Simulation summary

With MACE-MPA-0 (machine-learned potential), we obtain for LaHg3Al in I4mm an atomic volume of 24.7 Å3/atom.
Calculations on V8Pd in I4/mmm with DFT-r2SCAN yield an atomic volume of 13.4 Å3/atom.
Calculations on RuIn3 in P4_2/mnm (+0.8% strain applied along the [110] axis) with HISS yield an atomic volume of 22.0 Å3/atom.
Calculations on Ca4Co2NiPtN4 in Fmmm with OFR2 yield an atomic volume of 14.9 Å3/atom.